Within HSE06 on r2SCAN+rVV10 geometries, Ga/Gd co-substituted AlN in the layered hexagonal phase, kept flat, with cation-site fractions of 8.33% and 8.33%, respectively (fully relaxed, single Al40Ga4Gd4N48 SQS) (remark: not checked against measurements; 4f levels left out) is found to have a ΔEv relative to wurtzite (anion alignment) of 0.84 eV and a lowest unoccupied level relative to that of the wurtzite phase, aligned at the anions of 0.12 eV.
rock salt AlN with Sr on 8.33% of the cation sites and Si on 8.33% of the cation sites (stress-free, one quasi-random Al40Sr4Si4N48 cell) was studied in HSE06 on r2SCAN+rVV10 geometries (remark: not checked against measurements), where its ΔEv relative to wurtzite (anion alignment) equals 0.14 eV and its lowest unoccupied level relative to that of the wurtzite phase, aligned at the anions equals 0.47 eV.
Ga/Lu co-substituted AlN in the layered hexagonal phase, kept flat, with cation-site fractions of 12.5% and 12.5%, respectively (fully relaxed, single Al36Ga6Lu6N48 SQS) was studied in HSE06 on r2SCAN+rVV10 geometries (remark: not checked against measurements), where its ΔEv relative to wurtzite (anion alignment) equals 1.13 eV and its lowest unoccupied level relative to that of the wurtzite phase, aligned at the anions equals 0.16 eV.
rs-Zn0.67Mg0.33O with 4.17% Ga and 2.08% charge-compensating vacancies on the cation sites (fully relaxed, single Zn29Mg16Ga2O48 SQS) was studied in HSE06 on r2SCAN+rVV10 geometries (remark: not checked against measurements), where its ΔEv relative to wurtzite (anion alignment) equals -0.23 eV and its lowest unoccupied level relative to that of the wurtzite phase, aligned at the anions equals 0.62 eV.
Within HSE06 on r2SCAN+rVV10 geometries, B3-type AlN with cation-site occupancies of 4.17% Be and 4.17% Ge (fully relaxed, single Al44Be2Ge2N48 SQS) (remark: not checked against measurements) is found to have a ΔEv relative to wurtzite (anion alignment) of 0.19 eV and a lowest unoccupied level relative to that of the wurtzite phase, aligned at the anions of -1.12 eV.
layered hexagonal ZnO, held flat, with Hf substituted on 4.17% of cation sites and 4.17% of cation sites left vacant for charge compensation (fully relaxed, single Zn44Hf2O48 SQS) was studied in HSE06 on r2SCAN+rVV10 geometries (remark: not checked against measurements), where its ΔEv relative to wurtzite (anion alignment) equals -0.28 eV and its lowest unoccupied level relative to that of the wurtzite phase, aligned at the anions equals 0.03 eV.
Within HSE06 on r2SCAN+rVV10 geometries, B3-type GaN with cation-site occupancies of 8.33% Li and 16.7% Hf (fully relaxed, single Ga36Hf8Li4N48 SQS) (remark: not checked against measurements) is found to have a ΔEv relative to wurtzite (anion alignment) of 0.37 eV and a lowest unoccupied level relative to that of the wurtzite phase, aligned at the anions of -0.28 eV.
Within HSE06 on r2SCAN+rVV10 geometries, layered hexagonal Zn0.67Mg0.33O, held flat, with Sc substituted on 8.33% of cation sites and 4.17% of cation sites left vacant for charge compensation (fully relaxed, single Zn26Mg16Sc4O48 SQS) (remark: not checked against measurements) is found to have a ΔEv relative to wurtzite (anion alignment) of -0.07 eV and a lowest unoccupied level relative to that of the wurtzite phase, aligned at the anions of 0.08 eV.
Within HSE06 on r2SCAN+rVV10 geometries, Na/Y co-doped rocksalt ZnO with 4.17% Na and 4.17% Y on the cation sites (fully relaxed, single Zn44Na2Y2O48 SQS) (remark: not checked against measurements) is found to have a ΔEv relative to wurtzite (anion alignment) of 0.02 eV and a lowest unoccupied level relative to that of the wurtzite phase, aligned at the anions of 0.27 eV.
Na/Y co-doped rocksalt ZnO with 8.33% Na and 8.33% Y on the cation sites (fully relaxed, single Zn40Na4Y4O48 SQS) was studied in HSE06 on r2SCAN+rVV10 geometries (remark: not checked against measurements), where its ΔEv relative to wurtzite (anion alignment) equals -0.15 eV and its lowest unoccupied level relative to that of the wurtzite phase, aligned at the anions equals 0.33 eV.
oxygen-deficient layered hexagonal Zn0.67Mg0.33O (no buckling allowed) with Li at a cation fraction of 8.33% compensated by vacancies at 4.17% of the oxygen positions (fully relaxed, single Zn28Mg16Li4O46 SQS) was studied in HSE06 on r2SCAN+rVV10 geometries (remark: not checked against measurements), where its ΔEv relative to wurtzite (anion alignment) equals 0.37 eV and its lowest unoccupied level relative to that of the wurtzite phase, aligned at the anions equals -0.18 eV.
B3-type GaN with cation-site occupancies of 8.33% Be and 8.33% Hf (fully relaxed, single Ga40Be4Hf4N48 SQS) was studied in HSE06 on r2SCAN+rVV10 geometries (remark: not checked against measurements), where its ΔEv relative to wurtzite (anion alignment) equals -0.13 eV and its lowest unoccupied level relative to that of the wurtzite phase, aligned at the anions equals -0.16 eV.